Computed values

Calculations on Hf2NbC2 [C2/m] with DFT (r2SCAN) yield a magnetic moment per atom of 0.00 μB/atom.
With DFT (r2SCAN), we obtain for CsIr2O6 [Fd-3m] (remark: the magnetic order is undecided) a magnetic moment per atom of 0.10 μB/atom.
With DFT (r2SCAN), we obtain for Y7Cu3Te12 [P1] a magnetic moment per atom of 0.00 μB/atom.
Calculations on K2TiS3 [C2/c] with r2SCAN+rVV10 yield a magnetic moment per atom of 0.00 μB/atom.
With DFT (r2SCAN), we obtain for MnAl7Ru8O32 [P-1] (remark: the magnetic order is undecided) a magnetic moment per atom of 0.00 μB/atom.
Calculations on Mg8Hg3SnS12 [P1] with r2SCANh yield a magnetic moment per atom of 0.00 μB/atom.
Calculations on Ca2LaTaO6 [Pc] with r2SCAN+rVV10 yield a magnetic moment per atom of 0.00 μB/atom.
Calculations on InO(OH) [Pmn21] with DFT (r2SCAN) yield a magnetic moment per atom of 0.00 μB/atom.
Calculations on Ag16Cu8TcP7Se32 [P1] with DFT (r2SCAN) (remark: the magnetic order is undecided) yield a magnetic moment per atom of 0.03 μB/atom.
With revTPSS, we obtain for Fe2Co5Si [R-3m] a magnetic moment per atom of 1.59 μB/atom.
With DFT (r2SCAN), we obtain for Zr2SiAsPo2 [P-4m2] a magnetic moment per atom of 0.00 μB/atom.
With r2SCAN+rVV10, we obtain for Sc5HfN5 [C2/m] a magnetic moment per atom of 0.00 μB/atom.
With hybrid DFT (HSE06), we obtain for SrGe4O9 [P321] a magnetic moment per atom of 0.00 μB/atom.
Calculations on In5Bi3 [I4/mcm] with DFT (LDA) yield a magnetic moment per atom of 0.00 μB/atom.
With DFT (r2SCAN), we obtain for GdHg2 [P6/mmm] a magnetic moment per atom of 2.53 μB/atom.
Calculations on Sr8Ta15NbO48 [P1] with r2SCANh yield a magnetic moment per atom of 0.00 μB/atom.
With DFT (r2SCAN), we obtain for Dy5Au2Sb [I4/mcm] (remark: 4f moments left out) a magnetic moment per atom of 0.00 μB/atom.
With r2SCANh, we obtain for ScTi8Nb8Sb7O48 [P1] a magnetic moment per atom of 0.00 μB/atom.
With r2SCAN+rVV10, we obtain for CuMgGaTe3 [Cm] a magnetic moment per atom of 0.00 μB/atom.
With r2SCAN+rVV10, we obtain for BiSc3S6 [C2/c] a magnetic moment per atom of 0.00 μB/atom.
With DFT (r2SCAN), we obtain for Mn3Pt [P63/mmc] a magnetic moment per atom of 0.92 μB/atom.
Calculations on SiSeS [Ima2] with r2SCAN+rVV10 yield a magnetic moment per atom of 0.00 μB/atom.
With DFT-PBEsol, we obtain for CdTi6N4 [Cmcm] a magnetic moment per atom of 0.00 μB/atom.
With r2SCAN+rVV10, we obtain for CaCd3S4 [P-43m] a magnetic moment per atom of 0.00 μB/atom.
Calculations on Sc2Ru5AlSi2 [P4/mbm] with DFT (r2SCAN) yield a magnetic moment per atom of 0.00 μB/atom.
With r2SCAN+rVV10, we obtain for Ca2Zn6Al [R-3m] a magnetic moment per atom of 0.00 μB/atom.
Calculations on Ag8Hf4SbO4(PO4)7 [P1] with r2SCANh yield a magnetic moment per atom of 0.00 μB/atom.
With r2SCAN+rVV10, we obtain for Hf3PSe3 [I4132] a magnetic moment per atom of 0.00 μB/atom.
Calculations on Pt2As2O [Cm] with DFT (r2SCAN) yield a magnetic moment per atom of 0.00 μB/atom.
With DFT (r2SCAN), we obtain for CaPt2Al2 [P4/nmm] a magnetic moment per atom of 0.00 μB/atom.
With DFT (r2SCAN), we obtain for Ga27As25N2 [P1] a magnetic moment per atom of 0.00 μB/atom.
Calculations on Sc5O6 [C2/m] with DFT (r2SCAN) yield a magnetic moment per atom of 0.00 μB/atom.